First-principles data

Within DFT-r2SCAN, intermetallic BaPtIn2 (Cmcm) is found to have a net magnetic moment of 0.00 μB per atom.